Calculated properties

Heusler DyPd2Sn / SOGGA / net moment 1.20 μB/atom